{"formula": "NaSrFeF6", "sg": "P-31c", "xc": "r²SCAN+U", "remark": "the magnetic order is undecided", "net spin moment [Bohr magnetons per atom]": 0.0}
{"formula": "InAu2Lu", "sg": "Fm-3m", "xc": "DFT-PBE", "net spin moment [Bohr magnetons per atom]": 0.0}
{"formula": "NH4HPCl3", "sg": "P2_1", "xc": "r²SCAN+D4", "net spin moment [Bohr magnetons per atom]": 0.0}
{"formula": "LaIF2", "sg": "R-3m", "xc": "r²SCAN+D4", "net spin moment [Bohr magnetons per atom]": 0.0}
{"formula": "Y4Zr3O12", "sg": "P-1", "xc": "DFT-HSE06", "net spin moment [Bohr magnetons per atom]": 0.0}
{"formula": "VRbI3", "sg": "P6_3/mmc", "xc": "r²SCAN+U", "net spin moment [Bohr magnetons per atom]": 0.0}
{"formula": "thallium chloride (TlCl)", "sg": "R-3c", "xc": "HSE06+D3", "net spin moment [Bohr magnetons per atom]": 0.0}
{"formula": "LaCrO3", "sg": "Pnma", "xc": "DFT-HSE06", "net spin moment [Bohr magnetons per atom]": 0.0}
{"formula": "ZnBaSb", "sg": "P-62m", "xc": "DFT-r2SCAN", "net spin moment [Bohr magnetons per atom]": 0.0}
{"formula": "Pb2Rb2TeSe2", "sg": "C2/c", "xc": "r²SCAN+rVV10", "net spin moment [Bohr magnetons per atom]": 0.0}
{"formula": "DyRh3B2", "sg": "P6/mmm", "xc": "DFT-PBE", "remark": "4f moments left out", "net spin moment [Bohr magnetons per atom]": 0.0}
{"formula": "antiperovskite PtCr3N", "xc": "DFT-PBEsol", "net spin moment [Bohr magnetons per atom]": 0.2}
{"formula": "PtCOCl2", "sg": "P-4", "xc": "r²SCAN+D4", "net spin moment [Bohr magnetons per atom]": 0.0}
{"formula": "manganese(III) hydroxide (Mn(OH)3)", "sg": "P1", "xc": "r²SCAN+rVV10", "net spin moment [Bohr magnetons per atom]": 0.0}
{"formula": "Cs2RbK(O2)2", "sg": "C2", "xc": "DFT-r2SCAN", "net spin moment [Bohr magnetons per atom]": 0.0}
{"formula": "TiCsBr3", "sg": "Cmcm", "xc": "r²SCAN+rVV10", "net spin moment [Bohr magnetons per atom]": 0.0}
{"formula": "ThLaSi2", "sg": "Amm2", "xc": "DFT-r2SCAN", "net spin moment [Bohr magnetons per atom]": 0.1}
{"formula": "adamite-type cobalt hydroxyphosphate", "xc": "r²SCAN+U", "net spin moment [Bohr magnetons per atom]": 0.0}
{"formula": "Fe2Y3Si3", "sg": "Cmcm", "xc": "DFT-r2SCAN", "net spin moment [Bohr magnetons per atom]": 0.0}
{"formula": "LiCu2SbS4", "sg": "I-4", "xc": "DFT-HSE06", "net spin moment [Bohr magnetons per atom]": 0.0}
{"formula": "RuCuLa2O6", "sg": "P2_1/c", "xc": "DFT-r2SCAN", "net spin moment [Bohr magnetons per atom]": 0.0}
{"formula": "BiInPo3", "sg": "R3m", "xc": "r²SCAN+rVV10", "net spin moment [Bohr magnetons per atom]": 0.0}
{"formula": "titanium monohydride (TiH)", "sg": "P-42m", "xc": "DFT-PBEsol", "net spin moment [Bohr magnetons per atom]": 0.0}
{"formula": "Ni3BaO4", "sg": "C2/c", "xc": "r²SCAN+U", "net spin moment [Bohr magnetons per atom]": 0.2}